Computed values

crystal; case; method; remark; Mo 3d5/2 BE (vs. EF, one-point calibration to experiment) [eV]; Mo 3d5/2 relative binding energy (substrate line set to zero) [eV]; initial-state contribution to the Mo 3d5/2 core-level shift relative to the substrate peak [eV]; final-state (screening) contribution to the Mo 3d5/2 binding energy shift from the substrate line [eV]
adsorbate-free Mo (110) facet; "surface Mo atom (bonded to H and 10 Mo, and to 2 C of the adsorbate; 0.1 Å above the adsorbate-free surface's top heavy atom) beside reacted EtI (split into C2H5 (on Mo) and I (on Mo)), surface concentration Γ = 0.89 nm⁻²"; r²SCAN ΔSCF on r²SCAN+rVV10 geometries; "its lab check passed, but had no case like this; other products may be lower"; 227.87; -0.03; 0.12; -0.15